formula & symmetry & functional & remark & result \\
\hline
thallium titanium oxide (Tl2Ti4O9) & C2/m, monoclinic & HSE06 & - & calculated Eg (direct) 4.12 eV; calculated Eg^SOC 3.87 eV \\
In2GeSe & I-42d, tetragonal & HSE06+D3 & - & calculated Eg (direct) 0.61 eV; calculated Eg^SOC 0.51 eV; theoretical density 5.56 g/cm3; decomposition energy (negative if stable) 55 meV per atom \\
Li3AlH6 & R-3 & r2SCAN & - & calculated Eg (direct) 4.42 eV \\
DySbTe2Se & R3m, rhombohedral & HSE06 & 4f levels left out & calculated Eg (direct) 1.37 eV \\
Cu3TaTe2Se2 & Cmm2, orthorhombic & HSEsol & - & calculated Eg (direct) 2.48 eV; calculated Eg^SOC 1.78 eV; theoretical density 6.73 g/cm3; decomposition energy (negative if stable) 1 meV per atom \\
Hg2ZnTeSe2 & Cmc2_1, orthorhombic & r2SCAN+rVV10 & - & calculated Eg (direct) 0.17 eV \\
FeAl2O4 & I41/amd & HSE06 & - & calculated Eg (direct) 3.72 eV \\
barium vanadium nitride (BaVN2) & Cmce, orthorhombic & HSE06 & - & calculated Eg (direct) 1.31 eV; calculated Eg^SOC 1.20 eV \\